According to HSE, Pd on Sb's site in orthorhombic Sb2Se3 (space group Pnma) (on the 4c site with 5 Se neighbours at a mean 2.84 Å) has a distance from the Pd atom to its nearest neighbour, Se (charge -3) of 2.42 Å and a displacement of the Pd atom from the lattice site (charge -3) of 1.40 Å.